Computed values

compound & space group & system & functional & ΔE$_{Q}$(Ir) [mm/s] & Ir-site V$_{zz}$ [×10²¹ V/m²] & (V$_{xx}$ − V$_{yy}$)/V$_{zz}$ at the Ir site \\
\hline
TaIrTe4 & Cm & 193Ir Mössbauer spectrum & r²SCAN+rVV10 & 2.10 & 13.4 & 0.27 \\